Simulation summary

a free-standing (001) film of 6 cation layers cut from tetragonal (P42/nmc) Hf0.5Zr0.5O2, indexed on a 3.6 × 3.6 × 5.2 Å cell, Hf and Zr in alternate planes, with 1 NH3 taken up on each face per 26 Å² cell by HSE06 on r²SCAN+rVV10 geometries (remark: not checked against measurements; the film left that phase as it relaxed, and what it became depends on the search; sensitive to the arrangement of H; the k-mesh can miss a band edge) → average ionization potential of the two surfaces 6.02 eV, electron affinity averaged over both surfaces 0.63 eV, calculated bandgap energy (counting any surface states) 5.4 eV